Computed values

With r2SCAN+rVV10, we obtain for monoclinic C2H7N5O4 (P21/c) an electron DOS effective mass of 17 mₑ, a Nc at 300 K of 1.8e+21 cm⁻³, an energy of the next conduction band above the lowest one of 0.00 eV, an effective hole mass of 13 mₑ, a density of states effective mass of holes of 12 mₑ and an effective DOS Nv (T = 300 K) of 1.1e+21 cm⁻³.
With r2SCAN+rVV10, we obtain for monoclinic Cs6AtBr5 (C2/m) an electron DOS effective mass of 0.36 mₑ, a Nc at 300 K of 5.5e+18 cm⁻³, an energy of the next conduction band above the lowest one of 1.21 eV, an effective hole mass of 9.9 mₑ, a density of states effective mass of holes of 14 mₑ and an effective DOS Nv (T = 300 K) of 1.3e+21 cm⁻³.
Calculations on tetragonal Pt2BaS3 (P41212) with r2SCAN yield an electron DOS effective mass of 1.3 mₑ, a Nc at 300 K of 3.8e+19 cm⁻³, an energy of the next conduction band above the lowest one of 0.00 eV, an effective hole mass of 6.0 mₑ, a density of states effective mass of holes of 8.3 mₑ and an effective DOS Nv (T = 300 K) of 6e+20 cm⁻³.
With r2SCAN+rVV10, we obtain for orthorhombic Rb4OICl (Cmcm) an electron DOS effective mass of 0.41 mₑ, a Nc at 300 K of 6.6e+18 cm⁻³, an energy of the next conduction band above the lowest one of 1.37 eV, an effective hole mass of 1.5 mₑ, a density of states effective mass of holes of 5.7 mₑ and an effective DOS Nv (T = 300 K) of 3.4e+20 cm⁻³.